1. Al1 Ca1 Pt1 Sr1(11-20) slab (#160), thickness t = 12.9 Å: DFT-PBEsol surface energy γ 0.79 J/m^2
2. N3 Zr4 (#2), substitutional Hf on the Zr site (5-fold site), sublattice concentration 1/16: WC near-Fermi-level density of states (DOS, window half-width ≈ 0.4 eV) 0.377 states/eV per atom
3. As6 Mg5 Sc3 Zn1 (#146): HISS calculated band gap 0.00 eV
4. ScCoCuIn (F-43m), (110) surface, 4.4 Å film: DFT-r2SCAN near-Fermi-level density of states (DOS, window half-width ≈ 0.2 eV) 0.671 states/eV per atom, degree of spin polarisation around EF -12.64 %, maximum spin magnetic moment on a single atom 0.319 Bohr magnetons
5. Ge2 S4 Se4 Si1 Sn1 (#3): LAK directionally averaged hole effective mass (harmonic mean) 1.532 mₑ
6. Mo1 S4 W1 (#7), atomically thin sheet, 2 monolayers: HSE06+D3 VBM depth below vacuum 5.88 eV
7. In1 Ru2 Y3(101) slab (#123), thickness t = 9.8 Å: DFT-r2SCAN electron work function 3.59 eV
8. Lu1 O4 Sb1 (#125): MACE-MPA-0 (machine-learned potential) ΔEf -2.54 eV atom⁻¹
9. L12 YPd3 (#221): DFT-r2SCAN near-Fermi-level density of states (DOS, window half-width ≈ 0.2 eV) 0.387 states/eV per atom, Fermi velocity averaged over the Fermi surface 5.359 10⁵ m/s
10. Al4 Nb1 Ru5 (#123): r²SCAN+D3(BJ)-ATM ΔEf -0.69 eV atom⁻¹
11. alpha-cristobalite GeO2 (P41212), (001) surface, 10.8 Å film: DFT (LDA) VBM depth below vacuum 8.26 eV
12. Au5 Ni1(100) slab (#12), thickness t = 13.1 Å: DFT-r2SCAN average nearest-neighbor distance 2.689 angstrom, geometric slab thickness excluding atomic radii 11.69 angstrom, closest atom–atom distance 2.625 angstrom